GGA-PBEsol run on α-cristobalite SiO2(101) with 4.9 single silanols per nm², band of the Hf-Cl stretch of Cl bonded to Hf (mixed with the motion of the slab's own bonds; 3 modes per cell) at the reacting site after the step Al-O-H* + HfCl4 → Al-O-HfCl3* + HCl (earlier: AlMe3 monomer binds at O-H and loses Me as CH4, then H2O replaces the grafted group's Me with OH, releasing CH4 (twice)), 1.6 nm² cell (remark: not checked against measurements; the product may have lower forms; less sure, as it couples to atoms that were held; rough, from few k-points) finished: I_IR per cell (in-plane, x + y) = 160 km/mol